Ca2 N3 Ta1 (space group C2/c, No. 15) / LDA / cell volume per atom 14.7 Å³/atom